| compound | symmetry | case | theory | remark | result |
|---|---|---|---|---|---|
| GaIn3N4 | No. 6 | - | PET-MAD-S 1.6+D3(BJ) (machine-learned potential) | - | lowest Γ-point phonon frequency excluding acoustic modes (imaginary reported as negative) 86.48 1/cm |
| Bi3Ba2 | No. 71 | -2% biaxial strain parallel to (001) | PBEsol | - | lowest Γ-point phonon frequency excluding acoustic modes (imaginary reported as negative) 34.25 1/cm |
| Ga2Se2Te | No. 109 | +4.5% (100) biaxial strain, out-of-plane dimension fixed | PBEsol | - | lowest Γ-point phonon frequency excluding acoustic modes (imaginary reported as negative) 30.43 1/cm; average ε_∞ 6.778; directionally averaged long-wavelength refractive index 2.603 |
| MnW3Ta2 | No. 166 | - | HSE06 | doubtful | lowest Γ-point phonon frequency excluding acoustic modes (imaginary reported as negative) 120.7 1/cm |